[PBEsol] orthorhombic Cu1 Ni1 Pt2 (Pmmm): Poisson's ratio (Hill average) = 0.341, longitudinal speed of sound in a polycrystal = 4.659 km/s, transverse speed of sound in a polycrystal = 2.288 km/s, elastic Debye temperature = 324.9 K
[HISS] cubic Cl6 Ge1 Sr1 (Fm3̄m): Poisson's ratio (Hill average) = 0.344